Pb3TiZr2O9 (space group Cmmm), at 12 GPa by PBEsol (remark: doubtful) => CBM effective mass 0.80 m₀
Zn3MoN4 (space group P21, #4) by WC => CBM effective mass 0.91 m₀
Mg7S6Se (space group Imm2, #44) by LDA => CBM effective mass 0.22 m₀
Ca2In2O5 (space group C2/c, #15) by r2SCAN => CBM effective mass 0.26 m₀